DFT results

Q: What does r2SCAN give for PtCuRuTa (space group Pmmm)?
A: The volume per atom is 14.4 Å^3/atom.

Q: What does HSE06 give for Cd2Cu2Ba2Te5 (space group C2/m)?
A: The volume per atom is 31.9 Å^3/atom.